DFT results

crystal	case	functional	remark	result
surface reaction MoO2Cl2_ads → MoO2Cl_ads + Cl_ads on Mo(321) with 7.2 × 10¹⁴ cm⁻² of preadsorbed CO	A = 1.11 nm²	harmonic transition-state theory on optB88-vdW//rev-vdW-DF2	the same calculation in rev-vdW-DF2 missed its lab check on clean surfaces' barriers; the layer rearranges into a higher form than its reference, and a lower one may exist; it may split as it lands; the barrier may be too high, as the path starts above the reactants' lowest state; the surface itself rearranges; may be too fast, as any rise to the separated fragments isn't counted	log10 of the forward rate constant in s⁻¹ (200 °C) 5.3; log10 of the forward rate constant in s⁻¹ (300 °C) 6.6; log10 of the forward rate constant in s⁻¹ (400 °C) 7.6
elementary step CH2C* + * → CHC* + H* on Rh(100)	-	harmonic transition-state theory on RPBE//rev-vdW-DF2	-	log10 of the forward rate constant in s⁻¹ (200 °C) 8.2; log10 of the forward rate constant in s⁻¹ (300 °C) 9.1; log10 of the forward rate constant in s⁻¹ (400 °C) 9.7; log10 of the backward rate constant in s⁻¹ (300 °C, per site at unit coverages) 7.4
Co(CO)3(NO)(a) → Co(CO)3(a) + NO(a), CoSi2(110), Co/Si termination	-	harmonic transition-state theory on r2SCAN+rVV10//rev-vdW-DF2	the same calculation in rev-vdW-DF2 missed its lab check on barriers; a bond is so stretched that an adsorbate may be little more than its pieces; a ligand is bound by another atom than usual; the saddle has no imaginary mode on a rigid slab; it probably has a faster way to split	log10 of the forward rate constant in s⁻¹ (200 °C) 12.1; log10 of the forward rate constant in s⁻¹ (300 °C) 12.1; log10 of the forward rate constant in s⁻¹ (400 °C) 12.2
SiHCl3* → SiCl3* + H* on Ni/Si-terminated NiSi(111) with 2.6 preadsorbed PF3 per nm²	A = 1.16 nm²	harmonic transition-state theory on r2SCAN+rVV10//rev-vdW-DF2	the same calculation in rev-vdW-DF2 missed its lab check on clean surfaces' barriers; may be too fast, as any rise to the separated fragments isn't counted	log10 of the forward rate constant in s⁻¹ (200 °C) 4.0; log10 of the forward rate constant in s⁻¹ (300 °C) 5.3; log10 of the forward rate constant in s⁻¹ (400 °C) 6.3; log10 of the reaction probability per collision from the gas (300 °C, if the layer doesn't block it) -7.6
surface reaction N(CH3)2(a) → CH3NCH2(a) + H(a) on the Al termination of θ-CuAl2(001) in the presence of preadsorbed O (13.7 atoms per nm²)	A = 1.46 nm²	harmonic transition-state theory on optB88-vdW//rev-vdW-DF2	the same calculation in rev-vdW-DF2 missed its lab check on clean surfaces' barriers; the surface itself rearranges; the layer rearranges into a lower form than its reference; the layer has a lower arrangement that the search missed; the barrier may be too high, as the path starts above the reactants' lowest state; counts from the reactant's rearranged layer; the top may be too high, as its layer is in a higher form than the reactant's; may include a further rebuilding of the surface	log10 of the forward rate constant in s⁻¹ (200 °C) -10.4; log10 of the forward rate constant in s⁻¹ (300 °C) -6.2; log10 of the forward rate constant in s⁻¹ (400 °C) -3.3
elementary step CH2CHCH* + * → CHCHCH* + H* on Ir(100)	-	harmonic transition-state theory on rev-vdW-DF2	this method missed its lab check on barriers	log10 of the forward rate constant in s⁻¹ (200 °C) 12.8; log10 of the forward rate constant in s⁻¹ (300 °C) 12.9; log10 of the forward rate constant in s⁻¹ (400 °C) 12.9; log10 of the backward rate constant in s⁻¹ (300 °C, per site at unit coverages) 7.2
elementary step CHCCHCHC* → CCHCHCC* + H* on the Al/Cu-terminated η2-CuAl(001) surface, with cell axes ordered b < c < a	-	harmonic transition-state theory on rev-vdW-DF2	this method missed its lab check on barriers	log10 of the forward rate constant in s⁻¹ (200 °C) 2.2; log10 of the forward rate constant in s⁻¹ (300 °C) 4.2; log10 of the forward rate constant in s⁻¹ (400 °C) 5.6; log10 of the backward rate constant in s⁻¹ (300 °C, per site at unit coverages) 6.0
the reaction Al(C2H5)F2* → AlF2* + C2H5* on Al-terminated Ni2Al3(10-11)	-	harmonic transition-state theory on RPBE//rev-vdW-DF2	-	log10 of the forward rate constant in s⁻¹ (200 °C) 5.2; log10 of the forward rate constant in s⁻¹ (300 °C) 6.4; log10 of the forward rate constant in s⁻¹ (400 °C) 7.3; log10 of the backward rate constant in s⁻¹ (300 °C, per site at unit coverages) 8.6; log10 of the reaction probability per collision from the gas (300 °C) 0.0
the reaction Al(CH3)3* → Al(CH3)2* + CH3* on Al-terminated RuAl(100) precovered with 1.9 dmbd per nm²	1.61 nm² cell, dmbd: 2,3-dimethylbutadiene	harmonic transition-state theory on rev-vdW-DF2	this method missed its lab check on clean surfaces' barriers	log10 of the forward rate constant in s⁻¹ (200 °C) 1.5; log10 of the forward rate constant in s⁻¹ (300 °C) 3.6; log10 of the forward rate constant in s⁻¹ (400 °C) 5.1; log10 of the reaction probability per collision from the gas (300 °C, if the layer doesn't block it) -6.7
reaction AlH3(N(CH3)3)* → AlH3* + N(CH3)3* on Al-terminated Al3Ti(110) precovered with 17.9 Ti per nm²	A = 1.4 nm²	harmonic transition-state theory on r2SCAN+rVV10//rev-vdW-DF2	the same calculation in rev-vdW-DF2 missed its lab check on clean surfaces' barriers; may include the slab's own magnetism; the program warned about an electronic state; an adsorbed state may be short-lived; it may split as it lands; the surface itself rearranges; may be too fast, as any rise to the separated fragments isn't counted; further bonds break past the saddle	log10 of the forward rate constant in s⁻¹ (200 °C) 5.8; log10 of the forward rate constant in s⁻¹ (300 °C) 7.3; log10 of the forward rate constant in s⁻¹ (400 °C) 8.3
splitting of adsorbed Ta(CH3)3Cl2 into adsorbed Ta(CH3)3Cl and one chlorine adatom on Si-terminated TaSi2(10-12) with silicon predeposited at an areal density of 11.8 atoms/nm²	A = 1.53 nm²	harmonic transition-state theory on rev-vdW-DF2	this method missed its lab check on clean surfaces' barriers; no saddle, as the path falls straight to the products; may be too fast, as any rise to the separated fragments isn't counted	log10 of the forward rate constant in s⁻¹ (200 °C) 13.0; log10 of the forward rate constant in s⁻¹ (300 °C) 13.1; log10 of the forward rate constant in s⁻¹ (400 °C) 13.1; log10 of the reaction probability per collision from the gas (300 °C) 0.0
reaction Al(N(CH3)2)(acac)* → Al(N(CH3)2)* + acac* on Al-terminated NiAl(100)	acac: acetylacetonate	harmonic transition-state theory on r2SCAN+rVV10//rev-vdW-DF2	the same calculation in rev-vdW-DF2 missed its lab check on barriers	log10 of the forward rate constant in s⁻¹ (200 °C) 1.0; log10 of the forward rate constant in s⁻¹ (300 °C) 3.3; log10 of the forward rate constant in s⁻¹ (400 °C) 4.9; log10 of the backward rate constant in s⁻¹ (300 °C, per site at unit coverages) 5.8